First-principles data

1. Mg5AgZn2 in Fmmm: DFT-LDA density of states within about 0.4 eV of the Fermi energy 0.330 states/eV per atom
2. Hf4ZrSe8Te2, neutral missing Se atom (VSe) (site 8 of 8) in a sheet, calculated in a cell of 30 atoms: HSE06 hybrid DFT (remark: doubtful) E_vac − EF 4.64 eV
3. Mg2La2BiSbO in Cmcm: DFT (PBEsol) density of states within about 0.4 eV of the Fermi energy 0.463 states/eV per atom, formation energy referenced to the I4/mmm phases of Mg2La2Sb2O and Mg2La2Bi2O 2.507 meV/atom
4. Hg3S2Se in P3m1, (11-20) surface plane, 6.3 Å thin film: rMS-RPBEl electron affinity χ 4.39 eV
5. Fe3Al in P63/mmc, (0001) surface plane, 10.3 Å thin film: MGGAC E_vac − EF 4.94 eV
6. WIr5Al4 in P4/mmm, (110) surface, 6.2 Å film: rev-vdW-DF2 density of states within about 0.2 eV of the Fermi energy 0.646 states/eV per atom
7. SrCoZnP in P4/nmm: r2SCAN meta-GGA density of states within about 0.4 eV of the Fermi energy 0.481 states/eV per atom, spin polarization around the Fermi energy 19.93 %, largest local spin magnetic moment μ_spin 0.584 μB
8. LuH2Br in R-3m: r2SCAN+D3(BJ) formation enthalpy -1.29 eV/atom